{"compound": "La2Ni3AuGa4", "space_group": "P-4m2", "method": "DFT (r2SCAN)", "quadrupole coupling size (Au) [MHz]": 66.5, "highest NQR line (Au) [MHz]": 33.3}
{"compound": "Y5Cu2Au", "space_group": "I4/mcm", "method": "DFT (r2SCAN)", "quadrupole coupling size (Au) [MHz]": 61.8, "highest NQR line (Au) [MHz]": 30.9}
{"compound": "Sr3Zn2", "space_group": "R-3c", "method": "DFT (r2SCAN)", "quadrupole coupling size (Zn) [MHz]": 10.2, "highest NQR line (Zn) [MHz]": 3.07}
{"compound": "Sr2Pd4AuGe3", "space_group": "P-4m2", "method": "DFT (r2SCAN)", "quadrupole coupling size (Au) [MHz]": 99.9, "highest NQR line (Au) [MHz]": 50.0}
{"compound": "Na6HgF12", "space_group": "R-3", "method": "DFT (r2SCAN)", "quadrupole coupling size (Hg) [MHz]": 82.9, "highest NQR line (Hg) [MHz]": 41.5}
{"compound": "TiAuSn", "space_group": "P63mc", "method": "DFT (r2SCAN)", "quadrupole coupling size (Au) [MHz]": 79.4, "highest NQR line (Au) [MHz]": 40.1}
{"compound": "BaIrV2O8", "space_group": "P-3", "method": "DFT (r2SCAN)", "quadrupole coupling size (Ir) [MHz]": 661, "highest NQR line (Ir) [MHz]": 330}
{"compound": "La2Mg4IrAu", "space_group": "Amm2", "method": "DFT (r2SCAN)", "quadrupole coupling size (Au) [MHz]": 357, "highest NQR line (Au) [MHz]": 189}
{"compound": "K2AuBi", "space_group": "Cmcm", "method": "r2SCAN+rVV10", "quadrupole coupling size (Au) [MHz]": 563, "highest NQR line (Au) [MHz]": 281}
{"compound": "Ba2IrPt3Sb4", "space_group": "P-4m2", "method": "DFT (r2SCAN)", "quadrupole coupling size (Ir) [MHz]": 60.1, "highest NQR line (Ir) [MHz]": 30.0}
{"compound": "ScHf2Pt9", "space_group": "P4/mmm", "method": "DFT (r2SCAN)", "quadrupole coupling size (Hf) [MHz]": 66.0, "highest NQR line (Hf) [MHz]": 14.1}
{"compound": "ZrAuGe2", "space_group": "P4/nmm", "method": "DFT (r2SCAN)", "quadrupole coupling size (Zr) [MHz]": 0.326, "highest NQR line (Zr) [MHz]": 0.098, "field gradient Vzz (Au) [×10²¹ V/m²]": 6.36, "field gradient's asymmetry (Au)": 0.00}